Simulation summary

Task: estimate the r2SCAN+SOC result for cubic MnCr in Pm-3m, no. 221 (1 + 1 superlattice) (remark: doubtful: the run may have ended in a false, metastable or unconverged electronic or spin state).
Answer: density of electronic states g(E) within roughly 0.4 eV on either side of the Fermi level 1.907 states/eV per atom, maximum site-projected spin moment 3.585 μB and maximum absolute m_orb over all atomic sites 0.031 μB

Task: estimate the DFT (LDA) result for NbMoIr2Co4 in Pm (1 + 1 superlattice).
Answer: density of electronic states g(E) within roughly 0.4 eV on either side of the Fermi level 0.896 states/eV per atom